Simulation summary

## unsupported (100) nanosheet comprising 5 cationic layers of orthorhombic Pbcn-Hf0.5Zr0.5O2, indexed with a = 4.9 Å, b = 5.7 Å, c = 5.2 Å, alternating Hf/Zr layers, no adsorbates
one-shot HSE06 on r2SCAN+rVV10 orbitals and geometries results
remark: this method missed its lab check; the k-mesh can miss a band edge
E_vac − E_VBM(bulk) averaged over both surfaces: 8.68 eV

## ZrO2 in the tetragonal P42/nmc structure with Ba replacing 6.25% of the cations, charge-balanced by vacancies on 3.12% of the O sites, coherent with the (111) plane of the polar phase at 0% biaxial strain, in its own most stable orientation, one SQS supercell (Zr30Ba2O62)
r2SCAN+rVV10 results
remark: not checked against measurements; the tetragonal cell is distorted, and is tetragonal only on average
calculated energy band gap (counting any defect levels): 4.08 eV

## junction of (111)-oriented fcc rhodium with (110)-oriented C11b-phase WSi2, bottom-to-top order, commensurate at 3:1 surface unit cells, ≤1.7% strain, close-packed directions aligned
LAK + Landauer transport results
remark: the same calculation in r2SCAN missed its lab check on sharp joins of pure metals; an idealized interface; sensitive to the cell, as the crystal has few channels
resistance–area product (RA): 9.98 fΩ m²
average reflection probability R for electrons incident from the lower Rh side: 96.9 %
mean backscattering probability for electrons from the upper WSi2: 45.2 %
Landauer conductance per unit cross-sectional area: 0.07118 ×10¹⁵ S/m²

## SiH3(NMe2) adsorbed on amorphous SiO2 with 4.1 Si-CH3 per nm², adsorbed as the whole molecule, 0.69 per square nanometre
r2SCAN+rVV10 results
remark: one small patch, and a learned potential made the glass
net charge of the adsorbed species by Bader partitioning: 0.02 e
vacuum energy level shift on adsorption: -0.09 eV